DFT results

[transition-state theory on rev-vdW-DF2//r2SCAN+rVV10] Ru (0001), bare, reaction Ru(PhEt)(Et-chd) → Ru(PhEt)* + Et-chd* (Ru(PhEt)(Et-chd) = (1-ethyl-1,4-cyclohexadiene)(ethylbenzene)ruthenium) at a full inhibitor layer of acetic acid (bound by AcOH → C2H3O2* + ½ H2; 7.6 per nm²), less one molecule per cell,, A = 1.57 nm², P = 10 Pa (remark: not checked against measurements; a surface atom is drawn up, over an unknown barrier; from a constrained structure, not a true saddle; its electronic state is in doubt; the final products' energy is unknown; with estimated vibrations): log10 of the net rate per site in s⁻¹, ignoring competing reactions (150 °C) = -87.1, log10 of the net rate per site in s⁻¹, ignoring competing reactions (250 °C) = -70.5, log10 of the net rate per site in s⁻¹, ignoring competing reactions (350 °C) = -59.2
[transition-state theory on optB88-vdW//r2SCAN+rVV10] Co (0001), bare, reaction SiMe2(NMe2)2 → SiMe2(NMe2)* + NMe2* (SiMe2(NMe2)2 = bis(dimethylamino)dimethylsilane), A = 0.84 nm², P = 10 Pa (remark: r2SCAN+rVV10 missed its lab check on sticking probabilities; crowded by its periodic images; the product can fall back, so it assumes a further step that takes 1 s; with estimated vibrations): log10 of the net rate per site in s⁻¹, ignoring competing reactions (150 °C) = -2.1, log10 of the net rate per site in s⁻¹, ignoring competing reactions (250 °C) = -4.9, log10 of the net rate per site in s⁻¹, ignoring competing reactions (350 °C) = -6.8, log10 of the net rate per site in s⁻¹, ignoring competing reactions (450 °C) = -8.2
[transition-state theory on rev-vdW-DF2//r2SCAN+rVV10] H/Si0.5Ge0.5(100)-(2×1) (two H per dimer, one on each atom), reaction Ge-H* + AsH3 → Ge-AsH2* + H2, A = 1.22 nm², P = 10 Pa (remark: this method missed its lab check on sticking probabilities; one random arrangement of the alloy; with estimated vibrations): log10 of the net rate per site in s⁻¹, ignoring competing reactions (150 °C) = -15.6, log10 of the net rate per site in s⁻¹, ignoring competing reactions (250 °C) = -12.3, log10 of the net rate per site in s⁻¹, ignoring competing reactions (350 °C) = -10.0, log10 of the net rate per site in s⁻¹, ignoring competing reactions (450 °C) = -8.3
[transition-state theory on optB88-vdW//r2SCAN+rVV10] non-crystalline HfO2 with 6.7 surface OH groups per square nanometer, reaction [C6H13S]* + Hf(NMe2)4 → NMe2* + [C6H13S]Hf(NMe2)3 (Hf(NMe2)4 = tetrakis(dimethylamido)hafnium) at a full inhibitor layer of hexanethiol (bound by HexSH + OH* → C6H13S* + H2O; 4.2 per nm²), A = 1.19 nm², P = 10 Pa (remark: not checked against measurements; from a constrained structure, not a true saddle; in the adsorbed product the ligand only bridges to the surface; one patch of a glass that a learned potential made; the constraint may raise the top; the products lie above the transition state; the separated products may be too high; with estimated vibrations): log10 of the net rate per site in s⁻¹, ignoring competing reactions (150 °C) = -21.9, log10 of the net rate per site in s⁻¹, ignoring competing reactions (250 °C) = -19.2, log10 of the net rate per site in s⁻¹, ignoring competing reactions (350 °C) = -17.4
[transition-state theory on HSE06-D3(BJ)//r2SCAN+rVV10] Si(100)-(2×1):H with one H per dimer atom, reaction Si-H* + Ru(C6H6)(chd) → Si-Ru(chd)(C6H6·H)* (Ru(C6H6)(chd) = (benzene)(1,3-cyclohexadiene)ruthenium), A = 1.18 nm², P = 10 Pa (remark: r2SCAN+rVV10 missed its lab check on sticking probabilities; a higher saddle may lie on the way; a lower path may exist; an unconfirmed saddle; the product can fall back, so it assumes a further step that takes 1 s): log10 of the net rate per site in s⁻¹, ignoring competing reactions (150 °C) = -7.8, log10 of the net rate per site in s⁻¹, ignoring competing reactions (250 °C) = -9.2, log10 of the net rate per site in s⁻¹, ignoring competing reactions (350 °C) = -10.1, log10 of the net rate per site in s⁻¹, ignoring competing reactions (450 °C) = -10.8
[transition-state theory on HSE06-D3(BJ)//r2SCAN+rVV10] amorphous Si3N4 with 4.3 NH2 and 4.3 NH per nm², reaction N-H* + HfCl4 → N-HfCl3* + HCl at a full inhibitor layer of dichlorodimethylsilane (bound by SiMe2Cl2 + H* → SiC2H6Cl* + HCl; 2.6 per nm²), less one molecule per cell,, 1.16 nm² cell, gas at 10 Pa (remark: not checked against measurements; from a constrained structure, not a true saddle; its edge-sharing tetrahedra may be unusually reactive; one patch of a glass that a learned potential made; the products lie above the transition state; the slab has a lower form; with estimated vibrations): log10 of the net rate per site in s⁻¹, ignoring competing reactions (150 °C) = -2.4, log10 of the net rate per site in s⁻¹, ignoring competing reactions (250 °C) = 1.2, log10 of the net rate per site in s⁻¹, ignoring competing reactions (350 °C) = 3.3
[transition-state theory on ωB97M-V//r2SCAN+rVV10] non-crystalline SiO2 with 4.1 surface OH groups per square nanometer, reaction O-H* + Hf(MeCp)2Me(OMe) → O-Hf(MeCp)2(OMe)* + CH4 (Hf(MeCp)2Me(OMe) = methoxo(methyl)bis(methylcyclopentadienyl)hafnium) at a full inhibitor layer of butylphosphonic acid (bound by BuPO3H2 + OH* → PC4H10O3* + H2O; 3.4 per nm²), A = 1.45 nm², P = 10 Pa (remark: not checked against measurements; from a constrained structure, not a true saddle; one patch of a glass that a learned potential made; the final products' energy is unknown; the slab has a lower form; with estimated vibrations): log10 of the net rate per site in s⁻¹, ignoring competing reactions (150 °C) = -44.6, log10 of the net rate per site in s⁻¹, ignoring competing reactions (250 °C) = -36.8, log10 of the net rate per site in s⁻¹, ignoring competing reactions (350 °C) = -31.5
[transition-state theory on HSE06-D3(BJ)//r2SCAN+rVV10] non-crystalline Al2O3 with 7.2 surface OH groups per square nanometer, reaction Mo(cht)(CO)3 → Mo(cht)(CO)2* + CO (Mo(cht)(CO)3 = tricarbonyl(cycloheptatriene)molybdenum), A = 1.11 nm², P = 10 Pa (remark: r2SCAN+rVV10 missed its lab check on sticking probabilities; one patch of a glass that a learned potential made; the slab has a lower form): log10 of the net rate per site in s⁻¹, ignoring competing reactions (150 °C) = -6.3, log10 of the net rate per site in s⁻¹, ignoring competing reactions (250 °C) = -5.5, log10 of the net rate per site in s⁻¹, ignoring competing reactions (350 °C) = -4.9, log10 of the net rate per site in s⁻¹, ignoring competing reactions (450 °C) = -4.5
[transition-state theory on rev-vdW-DF2//r2SCAN+rVV10] bare W(110), reaction [C8H20NSi]* + HfCp(NMe2)3 → NMe2* + [C8H20NSi]Hf(C5H5)(NMe2)2* (HfCp(NMe2)3 = (cyclopentadienyl)tris(dimethylamido)hafnium) at a full inhibitor layer of butyl(dimethylamino)dimethylsilane (bound by SiMe2(nBu)(NMe2) → SiC8H20N* + ½ H2; 2.0 per nm²), less one molecule per cell,, 1.48 nm² cell, gas at 10 Pa (remark: not checked against measurements; with estimated vibrations): log10 of the net rate per site in s⁻¹, ignoring competing reactions (150 °C) = -24.8, log10 of the net rate per site in s⁻¹, ignoring competing reactions (250 °C) = -21.4, log10 of the net rate per site in s⁻¹, ignoring competing reactions (350 °C) = -19.1
[transition-state theory on rev-vdW-DF2//r2SCAN+rVV10] non-crystalline TiO2 with 4.1 surface OH groups per square nanometer, reaction O-H* + Ru(EtCp)2 → O-Ru(EtCp)* + EtCpH (Ru(EtCp)2 = bis(ethylcyclopentadienyl)ruthenium) at a full inhibitor layer of butanethiol (bound by BuSH + OH* → C4H9S* + H2O; 2.7 per nm²), less one molecule per cell,, A = 1.46 nm², P = 10 Pa (remark: not checked against measurements; one patch of a glass that a learned potential made; with estimated vibrations): log10 of the net rate per site in s⁻¹, ignoring competing reactions (150 °C) = -17.5, log10 of the net rate per site in s⁻¹, ignoring competing reactions (250 °C) = -14.4, log10 of the net rate per site in s⁻¹, ignoring competing reactions (350 °C) = -12.4
[transition-state theory on rev-vdW-DF2//r2SCAN+rVV10] amorphous WO3 with 4.1 OH per nm² (a model of tungsten's native oxide), reaction O-H* + Ru(tmm)(CO)3 → O-Ru(CO)3(tmm·H)* (Ru(tmm)(CO)3 = tricarbonyl(trimethylenemethane)ruthenium) at a full inhibitor layer of trimethoxy(propyl)silane (bound by Si(nPr)(OMe)3 + H* → SiC5H13O2* + CH4O; 2.0 per nm²), 1.46 nm² cell, gas at 10 Pa (remark: not checked against measurements; a structure isn't fully relaxed; an upper limit; from a constrained structure, not a true saddle; one patch of a glass that a learned potential made; other bonds change too; the final products' energy is unknown; the true top may be higher; with estimated vibrations): log10 of the net rate per site in s⁻¹, ignoring competing reactions (150 °C) = -14.8, log10 of the net rate per site in s⁻¹, ignoring competing reactions (250 °C) = -12.1, log10 of the net rate per site in s⁻¹, ignoring competing reactions (350 °C) = -10.2
[transition-state theory on optB88-vdW//r2SCAN+rVV10] hydroxylated m-ZrO2(-111), bridging OH coverage 4.5 nm⁻², reaction O-H* + Ru(dmpd)2 → O-Ru(dmpd)* + Hdmpd (Ru(dmpd)2 = bis(2,4-dimethylpentadienyl)ruthenium), A = 1.33 nm², P = 10 Pa (remark: r2SCAN+rVV10 missed its lab check on sticking probabilities; an upper limit): log10 of the net rate per site in s⁻¹, ignoring competing reactions (150 °C) = -3.1, log10 of the net rate per site in s⁻¹, ignoring competing reactions (250 °C) = -2.8, log10 of the net rate per site in s⁻¹, ignoring competing reactions (350 °C) = -2.6, log10 of the net rate per site in s⁻¹, ignoring competing reactions (450 °C) = -2.4
[transition-state theory on HSE06-D3(BJ)//r2SCAN+rVV10] amorphous Si2N2O with 1.7 NH2, 3.4 OH and 3.4 NH per nm², reaction N-H* + SnCl4 → N-SnCl3* + HCl, 1.18 nm² cell, gas at 10 Pa (remark: r2SCAN+rVV10 missed its lab check on sticking probabilities; a higher saddle may lie on the way; an upper limit; its edge-sharing tetrahedra may be unusually reactive; one patch of a glass that a learned potential made; the slab has a lower form): log10 of the net rate per site in s⁻¹, ignoring competing reactions (150 °C) = 2.8, log10 of the net rate per site in s⁻¹, ignoring competing reactions (250 °C) = 3.0, log10 of the net rate per site in s⁻¹, ignoring competing reactions (350 °C) = 2.5, log10 of the net rate per site in s⁻¹, ignoring competing reactions (450 °C) = 2.0
[transition-state theory on rev-vdW-DF2//r2SCAN+rVV10] pristine TiN(100), reaction MoCl5 → MoCl4* + Cl* at a full inhibitor layer of 1-hexyne (bound by BuCCH → C6H9* + ½ H2; 5.6 per nm²), less one molecule per cell,, A = 1.78 nm², P = 10 Pa (remark: not checked against measurements; from a constrained structure, not a true saddle; other bonds change too; the adsorbed precursor is ionized, so this holds only at about one per cell; the inhibitors move aside, over an unknown barrier; the top may be a constrained point on the way into the layer; with estimated vibrations): log10 of the net rate per site in s⁻¹, ignoring competing reactions (250 °C) = 4.0, log10 of the net rate per site in s⁻¹, ignoring competing reactions (400 °C) = 3.2, log10 of the net rate per site in s⁻¹, ignoring competing reactions (550 °C) = 2.5
[transition-state theory on r2SCAN+rVV10] Cu (111), bare, reaction Hf(NMe2)4 → C8H23HfN4* + H* (by C-H scission; Hf(NMe2)4 = tetrakis(dimethylamido)hafnium) at a full inhibitor layer of 1-octanethiol (bound by OctSH → C8H17S* + ½ H2; 6.1 per nm²), less one molecule per cell,, A = 1.48 nm², P = 10 Pa (remark: not checked against measurements; from a constrained structure, not a true saddle; the final products' energy is unknown; with estimated vibrations): log10 of the net rate per site in s⁻¹, ignoring competing reactions (150 °C) = -52.1, log10 of the net rate per site in s⁻¹, ignoring competing reactions (250 °C) = -43.2, log10 of the net rate per site in s⁻¹, ignoring competing reactions (350 °C) = -37.1
[transition-state theory on r2SCAN+rVV10] amorphous MoO3 with 4.1 OH/nm² (model of the native oxide on Mo), reaction O-H* + HfCl4 → O-HfCl3* + HCl at a full inhibitor layer of (dimethylamino)trimethylsilane (bound by SiMe3(NMe2) + H* → SiC3H9* + C2H7N; 2.7 per nm²), less one molecule per cell,, A = 1.46 nm², P = 10 Pa (remark: not checked against measurements; a surface atom is drawn up, over an unknown barrier; an unconfirmed saddle; one patch of a glass that a learned potential made; with estimated vibrations): log10 of the net rate per site in s⁻¹, ignoring competing reactions (150 °C) = 4.0, log10 of the net rate per site in s⁻¹, ignoring competing reactions (250 °C) = 3.9, log10 of the net rate per site in s⁻¹, ignoring competing reactions (350 °C) = 3.6